A neutral Ti vacancy (site 2 of 3) in Ti5C3P2 (R-3m) (40-atom cell, from the pure elements) was studied in HSE (remark: doubtful: it includes the strain energy of another functional's geometry), where its formation enthalpy equals 6.05 eV.